Compound & Symmetry & System & Theory & Remark & Core-level Hf 4f binding-energy shift (relative to the perfect crystal) [eV] \\
\hline
monoclinic hafnium(IV) oxide & P21/c & Ir_i defect, charge +1, atom: Hf with 7 O at 2.08 to 2.24 Å and 1 Ir at 2.54 Å, 2.5 Å from the defect & PBEsol ΔSCF on r²SCAN geometries & such values missed their lab check, which had only other elements; the frozen core may make Hf's shifts 10 to 20% too large & -0.04 \\